We ran r2SCAN+rVV10 on the potassium gadolinium sulfide KGdS₂ [R-3m] and found that its specific isochoric heat capacity c_v at T = 298 K is 0.360 J/g·K. We ran r2SCAN+rVV10 on (C₈H₁₄N₂)Br₂ [P-1] and found that its specific isochoric heat capacity c_v at T = 298 K is 0.758 J/g·K. When CaGaB₃O₇ [Cmme] is calculated with DFT (r2SCAN), the specific isochoric heat capacity c_v at T = 298 K is 0.669 J/g·K. We ran DFT (r2SCAN) on CsInP₂O₇ (cesium indium pyrophosphate) [P2₁/c] and found that its specific isochoric heat capacity c_v at T = 298 K is 0.439 J/g·K. We ran r2SCAN+rVV10 on MgCdTe2 [Pmn21] and found that its specific isochoric heat capacity c_v at T = 298 K is 0.244 J/g·K. When Ni₂ScSbO₆ [R3] is calculated with r2SCAN+U, the specific isochoric heat capacity c_v at T = 298 K is 0.495 J/g·K. When CaNb₂O₃(PO₄)₂ [C2/c] is calculated with DFT (r2SCAN), the specific isochoric heat capacity c_v at T = 298 K is 0.586 J/g·K. When SrAl₂TeO₆ [C2/c] is calculated with DFT (r2SCAN), the specific isochoric heat capacity c_v at T = 298 K is 0.496 J/g·K. We ran r2SCAN+U on the calcium magnesium vanadium fluoride CaMg₂VF₈ [Cmmm] and found that its specific isochoric heat capacity c_v at T = 298 K is 0.855 J/g·K. When the cesium thulium zinc selenide CsTmZnSe₃ [Cmcm] is calculated with r2SCAN+rVV10, the specific isochoric heat capacity c_v at T = 298 K is 0.239 J/g·K. When ZrSiTe₄ [Cmc2₁] is calculated with r2SCAN+rVV10, the specific isochoric heat capacity c_v at T = 298 K is 0.226 J/g·K. We ran r2SCAN+rVV10 on CuAu-ordered InAlAs2 [P-4m2] and found that its specific isochoric heat capacity c_v at T = 298 K is 0.313 J/g·K. When the lanthanum bismuth oxide LaBiO₃ [R3c] is calculated with DFT (r2SCAN), the specific isochoric heat capacity c_v at T = 298 K is 0.273 J/g·K. We ran r2SCAN+rVV10 on the potassium lutetium antimonide K₃LuSb₂ [Ibam] and found that its specific isochoric heat capacity c_v at T = 298 K is 0.274 J/g·K. We ran DFT (r2SCAN) on the calcium bismuth oxide Ca₄Bi₂O₉ [P-3c1] and found that its specific isochoric heat capacity c_v at T = 298 K is 0.420 J/g·K. We ran r2SCAN+rVV10 on LuOI (lutetium oxyiodide) [P4/nmm] and found that its specific isochoric heat capacity c_v at T = 298 K is 0.206 J/g·K. We ran DFT (r2SCAN) on DyZnPO [R-3m] and found that its specific isochoric heat capacity c_v at T = 298 K is 0.318 J/g·K. When scheelite erbium orthovanadate is calculated with DFT (r2SCAN), the specific isochoric heat capacity c_v at T = 298 K is 0.390 J/g·K. When the strontium molybdenum fluoride SrMoF₅ [C2/c] is calculated with r2SCAN+U, the specific isochoric heat capacity c_v at T = 298 K is 0.543 J/g·K. We ran DFT (r2SCAN) on Ca₃La₃(BO₃)₅ [P6₃mc] and found that its specific isochoric heat capacity c_v at T = 298 K is 0.522 J/g·K. We ran DFT (r2SCAN) on ordered In₀.₂₅Al₀.₇₅As [P-43m] and found that its specific isochoric heat capacity c_v at T = 298 K is 0.362 J/g·K. We ran DFT (r2SCAN) on LaYCu₂O₂S₂ [P4mm] and found that its specific isochoric heat capacity c_v at T = 298 K is 0.393 J/g·K. We ran r2SCAN+rVV10 on BaSiAs₂ [I-42d] and found that its specific isochoric heat capacity c_v at T = 298 K is 0.292 J/g·K. When CoMoO₃(SeO₃)·H₂O [P-1] is calculated with r2SCAN+U, the specific isochoric heat capacity c_v at T = 298 K is 0.573 J/g·K.